First-principles data

formula & symmetry & case & theory & remark & result \\
\hline
amorphous InGaZnO$_4$ bearing 6.9 OH groups per square nanometer & - & surface O atom (bonded to H and Ga, and to In of the adsorbate; donating an H bond to O; 0.2 Å below the adsorbate-free surface's top heavy atom) beside intact adsorbed InEt3, coverage 0.86 per nm² & r²SCAN+rVV10 & one small patch, and a learned potential made the glass; the surface is metastable, as it has a lower form & bonded O–H distance 0.98 angstrom; bonded O–Ga distance 1.81 angstrom; distance from surface O to the bonded In atom of the adsorbate 2.29 angstrom; H···O distance as donor D in D–H···O 1.86 angstrom \\
the gas-phase dissociation PH(NHMe)2 → P(NHMe)2 + H & - & - & CCSD(T)//ωB97X-D3(BJ) & not checked against measurements & bond dissociation energy D_0 3.31 eV \\
Ru(0001), with a quarter layer of O in hcp hollows (2×2) & - & Hf atom (bonded to 10 C and 2 Cl, and to O of the surface) of intact adsorbed HfCp2Cl2, coverage 0.99 per nm² & RPBE ΔSCF on r²SCAN+rVV10 geometries & its lab check passed, but had no case like this; its calibration, in a metal, may not carry over; less sure for a transition metal in a compound & Hf 4f7/2 XPS peak position on a Fermi-referenced binding-energy scale calibrated with one measured line 16.33 eV \\
Al3Hf & I4/mmm & randomly placed Hf vacancies, D022 structure, 6.2 per 100 lattice sites, or 25% of the Hf sites, atoms at rest, averaged over directions & PBEsol + Kubo-Greenwood & not checked against measurements & residual electrical resistivity 121 μΩ·cm; residual resistivity per unit defect concentration 19 μΩ cm per % of sites \\
gaseous BMe(NMe2) & - & name: (dimethylamido)(methyl)boron & B2GP-PLYP-D3(BJ)//ωB97X-D3(BJ) & not checked against measurements & VIE 6.93 eV; adiabatic ionization energy (AIE) 5.60 eV \\
wurtzite AlN & No. 186 & Al-on-N antisite defect (AlN), charge +2, atom: Al with 2 N at 2.08 to 2.18 Å and 4 Al at 2.25 to 2.69 Å, part of the defect & r²SCAN ΔSCF & such values missed their lab check, which had only other elements & Al 2p BE shift vs. pristine crystal 0.21 eV; initial-state Al 2p binding-energy shift with respect to the pristine crystal 1.00 eV; final-state term of the Al 2p CLS (referenced to the defect-free bulk) -0.79 eV \\
hydroxylated α-Al$_2$O$_3$ (0001) facet with bridge-bonded OH at a surface concentration of 15.3/nm² & - & Br atom (bonded to Hf; accepting 2 H bonds from O; one of 4 alike) of intact adsorbed HfBr4, coverage 0.73 per nm² & r²SCAN ΔSCF on r²SCAN+rVV10 geometries & not checked against measurements & Br 3d5/2 XPS chemical shift referenced to the Br atom bonded to Hf in the free HfBr$_4$ molecule -3.79 eV; initial-state contribution to the Br 3d5/2 core-level shift relative to Br bonded to Hf in gas-phase HfBr$_4$ -2.87 eV; final-state contribution to the Br 3d5/2 core-level shift relative to Br bonded to Hf in gas-phase HfBr$_4$ -0.92 eV \\
hydroxylated monoclinic ZrO2(-111), with 4.5 bridging OH per nm², carrying the product of O-H* + Ru(EtCp)2 → O-Ru(EtCp)* + EtCpH & - & reaction Ru(EtCp)* + H2 → RuH(EtCp)* + H* (with that H on an atom that held the fragment), 1.33 nm² cell & optB88-vdW//r²SCAN+rVV10 & not checked against measurements; the precursor's own reaction is doubtful & surface reaction barrier starting from the adsorbed state 0.59 eV; E$_{TS}$ − E(separated reactants) 0.48 eV; ΔE$_r$ for forming the adsorbed products from the non-interacting reactants 0.25 eV \\